Calculated properties

1. IrSi in Pnma, MnP-type structure, axes b < a < c, in shear on (101) along [010], other stresses relaxed: PBEsol Cauchy shear stress τ under 1.4% shear deformation 1.63 GPa, Cauchy shear stress τ under 3.5% shear deformation 4.03 GPa, Cauchy shear stress τ under 7% shear deformation 7.70 GPa, Cauchy shear stress τ under 10.5% shear deformation 10.4 GPa, Cauchy shear stress τ under 14% shear deformation 11.6 GPa, Cauchy shear stress τ under 15.8% shear deformation 11.9 GPa
2. orthorhombic TiSi₂ (titanium silicide) in No. 63, C49, axes ordered a < c < b, (010)[001] shear, other stress components relaxed: PBEsol Cauchy shear stress τ under 18.5% shear deformation 16.8 GPa, Cauchy shear stress τ under 21% shear deformation 16.3 GPa
3. GaAs (gallium arsenide) in No. 216, ordered Cd-for-Ga substitution (1 per 8 Ga sites), charge-neutral Ga₇CdAs₈ cell with F4̄3m symmetry, sheared on the (111) plane in the [112̄] direction, remaining stresses relaxed to zero: RPBE Cauchy shear stress τ under 21% shear deformation 3.73 GPa, Cauchy shear stress τ under 24.5% shear deformation 4.08 GPa, Cauchy shear stress τ under 28% shear deformation 4.35 GPa, Cauchy shear stress τ under 31.5% shear deformation 4.53 GPa, Cauchy shear stress τ under 35% shear deformation 4.61 GPa, Cauchy shear stress τ under 38.5% shear deformation 4.59 GPa
4. tetragonal TiAl intermetallic in No. 123, L10 phase, relaxed shear along [11̄0] on the (110) plane: PBEsol Cauchy shear stress τ under 1.4% shear deformation 0.55 GPa, Cauchy shear stress τ under 3.5% shear deformation 1.30 GPa, Cauchy shear stress τ under 7% shear deformation 2.60 GPa, Cauchy shear stress τ under 10.5% shear deformation 3.98 GPa, Cauchy shear stress τ under 14% shear deformation 5.31 GPa, Cauchy shear stress τ under 17.5% shear deformation 6.36 GPa
5. CoSi2 in Fm-3m, fluorite-type structure, in shear on (111) along [11-2], other stresses relaxed: PBEsol (remark: past the first instability in r2SCAN) Cauchy shear stress τ under 21% shear deformation 17.3 GPa, Cauchy shear stress τ under 24.5% shear deformation 19.1 GPa, Cauchy shear stress τ under 28% shear deformation 20.1 GPa, Cauchy shear stress τ under 31.5% shear deformation 21.0 GPa, Cauchy shear stress τ under 35% shear deformation 20.7 GPa, Cauchy shear stress τ under 38.5% shear deformation 18.9 GPa
6. tetragonal CuAl₂ intermetallic in No. 140, C16 crystal, shear plane (110), shear direction [001], cell otherwise free to relax: PBEsol Cauchy shear stress τ under 21% shear deformation 7.05 GPa
7. hexagonal Pd₂Si (palladium silicide) in No. 189, Fe₂P-type, (112̄0)[0001] shear, other stress components relaxed: RPBE Cauchy shear stress τ under 21% shear deformation 9.12 GPa
8. cubic CdTe (cadmium telluride) in No. 216, fully relaxed (001)[100] shear deformation: PBEsol Cauchy shear stress τ under 21% shear deformation 4.11 GPa, Cauchy shear stress τ under 24.5% shear deformation 4.71 GPa, Cauchy shear stress τ under 25.4% shear deformation 4.82 GPa, Cauchy shear stress τ under 26.2% shear deformation 4.82 GPa, Cauchy shear stress τ under 26.7% shear deformation 4.77 GPa, Cauchy shear stress τ under 27.1% shear deformation 4.40 GPa
9. cubic PtAl₂ intermetallic in No. 225, CaF2-type, under pure shear stress on (111) along [112̄]: RPBE (remark: past the first instability in r2SCAN) Cauchy shear stress τ under 33.2% shear deformation 9.68 GPa
10. tetragonal TaAl₃ intermetallic in No. 139, D0_22, (001)[010] shear superposed on 4 GPa hydrostatic pressure, other stresses relaxed, stress and strain counted from the hydrostatically loaded cell: PBEsol Cauchy shear stress τ under 21% shear deformation 18.3 GPa
11. cubic NbN (niobium nitride) in No. 225, fully relaxed (110)[001] shear deformation: RPBE (remark: in r2SCAN the structure is unstable, or nearly so, even before it's strained) Cauchy shear stress τ under 1.4% shear deformation 0.89 GPa, Cauchy shear stress τ under 3.5% shear deformation 2.41 GPa, Cauchy shear stress τ under 7% shear deformation 5.37 GPa, Cauchy shear stress τ under 10.5% shear deformation 7.83 GPa, Cauchy shear stress τ under 14% shear deformation 9.64 GPa, Cauchy shear stress τ under 15.8% shear deformation 9.97 GPa
12. W in Pm-3n, A15 structure, in shear on (001) along [110], other stresses relaxed: r2SCAN (remark: past the first instability in r2SCAN) Cauchy shear stress τ under 28% shear deformation 21.5 GPa